Calculated properties

Within vdW-DF-C09, Cu₂CdSnO₄ [P4mm, tetragonal] is found to have a N(E) within ~0.2 eV of E_F of 0.335 states/eV per atom and a maximum site-projected spin moment of 0.001 μB.
Nb₂Zr₂N₃ [I4/mmm, tetragonal] (ε = +3.6% along [110], all other strain components zero) was studied in AM05, where its N(E) within ~0.2 eV of E_F equals 0.467 states/eV per atom, its E_strained − E_unstrained equals 20.36 meV atom⁻¹ and its longitudinal stress in uniaxial tension (+) or compression (−) equals 13.78 GPa.
Within DFT-LDA, titanium (Ti) [P6/mmm, hexagonal] is found to have a N(E) within ~0.2 eV of E_F of 0.945 states/eV per atom and an avg. Fermi velocity v_F of 2.242 10⁵ m/s.
TaCu [P-6m2, hexagonal] was studied in DFT-LDA, where its N(E) within ~0.2 eV of E_F equals 0.614 states/eV per atom, its avg. Fermi velocity v_F equals 4.893 10⁵ m/s, its modulus of rigidity (Hill average) equals 53.18 GPa, its VRH Young's modulus equals 145.9 GPa, its elastic constant C11 equals 265.6 GPa and its elastic constant C12 equals 205.1 GPa.
Within r2SCAN meta-GGA, Co₃Au [Pm-3m, cubic] is found to have a N(E) within ~0.2 eV of E_F of 0.707 states/eV per atom, an avg. Fermi velocity v_F of 3.819 10⁵ m/s, a spin polarization around the Fermi energy of -64.74 % and a maximum site-projected spin moment of 1.939 μB.
TaVN₂ [Pmm2, orthorhombic] (-1% axial strain in the [100] direction) was studied in revPBE (remark: doubtful), where its N(E) within ~0.2 eV of E_F equals 0.099 states/eV per atom.
Sr2CoVO6 [P4/mmm] (at 4 GPa) was studied in GGA-PBE, where its N(E) within ~0.2 eV of E_F equals 0.406 states/eV per atom and its spin polarization around the Fermi energy equals -58.61 %.
Within DFT-LDA, InAl₃N₃As [P3m1, trigonal] (lattice parameters set to InGa₃N₃As values) (remark: doubtful: the k-mesh, or the interpolation on it, may be too coarse) is found to have a N(E) within ~0.2 eV of E_F of 0.128 states/eV per atom.
Within rev-vdW-DF2, CdCuO2 [P4/nmm] is found to have a N(E) within ~0.2 eV of E_F of 0.306 states/eV per atom.
Within WC, B2 CoAl [Pm-3m] is found to have a N(E) within ~0.2 eV of E_F of 0.446 states/eV per atom and an avg. Fermi velocity v_F of 3.090 10⁵ m/s.
Within GGA-PBE, Cd₄As₂S [P3m1, trigonal] (biaxially strained by -1% in the (0001) plane) is found to have a N(E) within ~0.2 eV of E_F of 0.086 states/eV per atom, an E_strained − E_unstrained of 1.676 meV atom⁻¹ and a mean in-plane stress (negative in compression) of -0.913 GPa.
gallium(III) phosphide (GaP) [P6₃/mmc, hexagonal] was studied in GGA-PBEsol, where its N(E) within ~0.2 eV of E_F equals 0.363 states/eV per atom and its ΔE relative to R-3m equals 258.6 meV atom⁻¹.
Cr3Si-type trimolybdenum silicide ([110], [001] shear strain component = +4.5%) was studied in DFT-LDA (remark: doubtful), where its N(E) within ~0.2 eV of E_F equals 0.490 states/eV per atom.
As measured, VPt3 (phase not stated) has an ordered moment of 1 μB (for V, 1.7 K, atomically ordered). Within GGA-PBEsol, L12 VPt₃ is found to have a N(E) within ~0.2 eV of E_F of 1.067 states/eV per atom, a spin polarization around the Fermi energy of 74.37 % and a maximum site-projected spin moment of 1.390 μB.
ZrTiGeSi3 [C2] (-3% biaxial strain in the (001) plane) was studied in GGA-PBE, where its N(E) within ~0.2 eV of E_F equals 0.363 states/eV per atom, its E_strained − E_unstrained equals 27.92 meV atom⁻¹ and its mean in-plane stress (negative in compression) equals -10.01 GPa.
Within rev-vdW-DF2, SrPd₂As₂ [I4/mmm, tetragonal] is found to have a N(E) within ~0.2 eV of E_F of 0.408 states/eV per atom.
Within GGA-PBE, Mo6CoIr [Pm-3] (+1.5% biaxial strain in the (111) plane, other dimensions held) is found to have a N(E) within ~0.2 eV of E_F of 1.256 states/eV per atom, a spin polarization around the Fermi energy of -11.65 %, a maximum site-projected spin moment of 1.300 μB, an E_strained − E_unstrained of 11.18 meV atom⁻¹ and a mean in-plane stress (negative in compression) of 7.999 GPa.
GaAl₂ [C2/c, monoclinic] (at 16 GPa) was studied in r2SCAN+D3(BJ), where its N(E) within ~0.2 eV of E_F equals 0.324 states/eV per atom.
NbMoSe₄ [P-6m2, hexagonal] was studied in DFT-LDA, where its N(E) within ~0.2 eV of E_F equals 0.473 states/eV per atom.
Within GGA-PBEsol, Mg2CdFeO4 [P4/mmm] (at 5 GPa) is found to have a N(E) within ~0.2 eV of E_F of 0.386 states/eV per atom, a spin polarization around the Fermi energy of -71.01 % and a maximum site-projected spin moment of 2.751 μB.
PtPd₂NiSi₄ [Pm, monoclinic] (+1% axial strain in the [010] direction) was studied in GGA-PBEsol, where its N(E) within ~0.2 eV of E_F equals 0.260 states/eV per atom, its E_strained − E_unstrained equals 0.446 meV atom⁻¹ and its longitudinal stress in uniaxial tension (+) or compression (−) equals 0.974 GPa.
Within GGA-PBEsol, Nb4CP3 [Pmmm] (at 15 GPa) is found to have a N(E) within ~0.2 eV of E_F of 0.522 states/eV per atom.
SbGaAs₂ [P-4m2, tetragonal] was studied in GGA-PBE, where its N(E) within ~0.2 eV of E_F equals 0.464 states/eV per atom and its avg. Fermi velocity v_F equals 5.143 10⁵ m/s.
ZrNb2N3 [Immm] was studied in GGA-PBE, where its N(E) within ~0.2 eV of E_F equals 0.389 states/eV per atom.